- CsNbCl6 in F-43m: r2SCAN+rVV10 mass density 2.82 g cm⁻³, ΔE vs. competing phases 32 meV atom⁻¹, cohesion energy 3.75 eV/atom
- TiBe12 in I4/mmm: DFT-PBE mass density 2.33 g cm⁻³, ΔE vs. competing phases 0 meV atom⁻¹, cohesion energy 4.00 eV/atom, total density of states (TDOS) at E_F 0.23 per eV per atom; vs experimental value: density 2.28 g/cm³ (ceramic)
- YMoO4 in I41/a: DFT-r2SCAN mass density 5.55 g cm⁻³, ΔE vs. competing phases 29 meV atom⁻¹, cohesion energy 6.43 eV/atom
- CsBi2CuS4 in Cmc21: DFT-PBE mass density 5.59 g cm⁻³, ΔE vs. competing phases 23 meV atom⁻¹, cohesion energy 3.25 eV/atom
- NaPrMn2O6 in Cmmm: DFT-r2SCAN mass density 5.82 g cm⁻³, ΔE vs. competing phases 14 meV atom⁻¹
- HfPtBi in F-43m: DFT-PBE mass density 13.54 g cm⁻³, ΔE vs. competing phases 293 meV atom⁻¹, cohesion energy 5.28 eV/atom, total density of states (TDOS) at E_F 0.88 per eV per atom
- NaMnCl3 in Pnma: DFT-r2SCAN mass density 2.82 g cm⁻³, ΔE vs. competing phases 7 meV atom⁻¹, cohesion energy 3.45 eV/atom; vs experimental value: NaMnCl3 (ilmenite type, R-3): density 2.62 g/cm³ (293 K, immersion in toluene)
- Li2MoO3 in C2/m: r2SCAN+U mass density 4.69 g cm⁻³, ΔE vs. competing phases 18 meV atom⁻¹; vs experimental value: Li2MoO3 (α, cubic, Fm-3m): density 4.89 g/cm³ (X-ray density, X-ray diffraction)
- AgPdF6 in P-1: DFT-PBE mass density 4.65 g cm⁻³, ΔE vs. competing phases -58 meV atom⁻¹, cohesion energy 2.88 eV/atom
- CsWF7 in R3: DFT-r2SCAN mass density 4.95 g cm⁻³, cohesion energy 4.67 eV/atom
- PbFCl-type CaHBr: DFT-PBE mass density 3.01 g cm⁻³, ΔE vs. competing phases -28 meV atom⁻¹, cohesion energy 3.20 eV/atom; vs experimental value: density 3.41 g/cm³ (PbFCl type)
- half-Heusler LiGaSi: DFT-r2SCAN mass density 3.46 g cm⁻³, ΔE vs. competing phases 8 meV atom⁻¹, cohesion energy 3.27 eV/atom
- V2C in Pnma: DFT-r2SCAN mass density 5.85 g cm⁻³, ΔE vs. competing phases -63 meV atom⁻¹, cohesion energy 6.22 eV/atom, total density of states (TDOS) at E_F 0.27 per eV per atom; vs experimental value: V2C (phase not stated): density 5.665 g/cm³ (X-ray)
- Cs2TlFeF6 in Fm-3m: r2SCAN+U mass density 5.41 g cm⁻³, ΔE vs. competing phases -15 meV atom⁻¹
- Cs2KFe3F12 in C2/m: DFT-r2SCAN mass density 3.86 g cm⁻³, ΔE vs. competing phases 1 meV atom⁻¹, cohesion energy 4.32 eV/atom
- NiMo2O6 in Pbcn: r2SCAN+U mass density 5.87 g cm⁻³, ΔE vs. competing phases 62 meV atom⁻¹, total density of states (TDOS) at E_F 0.08 per eV per atom
- CaSi2B2O8 in Pnma: DFT-r2SCAN mass density 2.99 g cm⁻³, ΔE vs. competing phases -13 meV atom⁻¹, cohesion energy 6.57 eV/atom; vs experimental value: density 3 g/cm³ (danburite, 298 K)
- Y7CoI12 in R-3: r2SCAN+U+rVV10 mass density 5.04 g cm⁻³, ΔE vs. competing phases -3 meV atom⁻¹
- CuGaI2Br2 in P-4: r2SCAN+rVV10 mass density 4.76 g cm⁻³, ΔE vs. competing phases 3 meV atom⁻¹, cohesion energy 2.77 eV/atom
- LuNiSi in Pnma: DFT-PBE mass density 8.93 g cm⁻³, ΔE vs. competing phases -34 meV atom⁻¹, cohesion energy 5.33 eV/atom, total density of states (TDOS) at E_F 0.51 per eV per atom
- Na2AuSb in Cmcm: DFT-r2SCAN mass density 5.89 g cm⁻³, ΔE vs. competing phases -67 meV atom⁻¹, cohesion energy 2.58 eV/atom
- fergusonite YNbO4 in C2/c: DFT-PBE mass density 5.40 g cm⁻³, ΔE vs. competing phases -89 meV atom⁻¹, cohesion energy 7.12 eV/atom; vs experimental value: density 5.57 g/cm³ (β-fergusonite, calculated from cell)
- Cu3GaTiSe4 in P-43m: DFT-r2SCAN mass density 5.06 g cm⁻³, ΔE vs. competing phases 172 meV atom⁻¹, cohesion energy 3.77 eV/atom
- Ba2Hg3O4I2 in C2/m: DFT (LDA) mass density 7.83 g cm⁻³
- Ca2MnOsO6 in P21/m: DFT-r2SCAN mass density 6.18 g cm⁻³, cohesion energy 5.58 eV/atom
- CaGa2O4 in Fd-3m: r2SCAN+rVV10 mass density 4.97 g cm⁻³, cohesion energy 5.23 eV/atom
- Na2NiF6 in P321: r2SCAN+U mass density 3.10 g cm⁻³, ΔE vs. competing phases -90 meV atom⁻¹
- CaFeO2Cl in C2/m: r2SCAN+U mass density 3.32 g cm⁻³
- Hg2HfF8 in I-42m: DFT-r2SCAN mass density 7.83 g cm⁻³, ΔE vs. competing phases 17 meV atom⁻¹, cohesion energy 4.02 eV/atom
- SrNiF5 in P42/mmc: r2SCAN+U mass density 3.65 g cm⁻³
- MoGa2 in Fddd: DFT-r2SCAN mass density 8.59 g cm⁻³, cohesion energy 3.86 eV/atom, total density of states (TDOS) at E_F 0.421 per eV per atom
- Li2IrSb in F-43m: DFT-r2SCAN mass density 9.06 g cm⁻³, ΔE vs. competing phases 70 meV atom⁻¹, cohesion energy 3.69 eV/atom, total density of states (TDOS) at E_F 0.43 per eV per atom